Formula  Case  Method  Mean distance to the nearest neighbour [Å]  Height between the outermost atoms [Å]  Shortest distance from Br to its first shell of neighbours [Å]  Longest distance from Br to its first shell of neighbours [Å]
HfZrBi2Br2  2D sheet, ε_biax = +1.5% in plane  DFT (PBE)  2.855  4.227  2.767  2.772